DFT results

HgGaCl (space group P3m1)
functional: rev-vdW-DF2
conduction-band effective mass: 0.34 m_0

CaY2S3O (space group Cm)
functional: SevenNet-0 (machine-learned potential)
compression modulus: 58 GPa

Y4RuZn3 (space group P4/mmm)
functional: DFT (PBEsol)
lowest Γ-point phonon frequency excluding acoustic modes (imaginary reported as negative): 57.75 1/cm
basal-plane resistivity due to electron-phonon scattering at room temperature: 48.16 uOhm cm
c-axis resistivity due to electron-phonon scattering at room temperature: 77.09 uOhm cm
total EPC strength λ: 0.629
300 K electron mean free path: 3.171 nm

ordered Cd0.5Zn0.5Te (space group P3m1)
functional: r2SCAN+rVV10
remark: without LO-TO splitting
highest phonon wavenumber at q = 0 (without LO–TO splitting): 193 1/cm

PdPt5Cu2 (space group I4/mmm)
functional: r2SCAN+SOC
mean atomic volume: 14.4 A^3/atom

Sc3WRu4 (space group P4/mmm)
functional: DFT (r2SCAN)
ΔEf: -0.48 eV atom⁻¹

Ga3BP4 (space group R3m), +2% axial strain in the [0001] direction
functional: rVV10
mean atomic volume: 19.0 A^3/atom

RbK2Br3 (space group P-3m1), using the RbK2I3 cell parameters
functional: evGW@r2SCAN
calculated min. direct gap: 7.643 eV